First-principles data

Calculations on Cu₃O₂(AsO₄) (Cmc2₁) with r2SCAN shifted to the HSE06 gap yield a long-wavelength limit of the optical refractive index n_∞ of 2.25, an ε_inf of 5.08, a refractive index at 589 nm of 2.50, a long-wavelength birefringence of 0.385, a birefringence at 589 nm of 0.471 and a direct-transition absorption onset at α = 1 × 10⁴ cm⁻¹ of 2.73 eV.

Calculations on Zr₃Ge (P4₂/n) with r2SCAN yield a density of electronic states at ε_F of 0.99 per eV per atom.

With r2SCAN, we obtain for Li₂PmCoH₈ (P3̄m1) a heat of formation of -0.47 eV per atom.

Calculations on Y₆RhP₂S₃ (C2/m) with r2SCAN yield a wavelength at the reflectance minimum of 700 nm and a dip reflectivity R_dip of 28 %.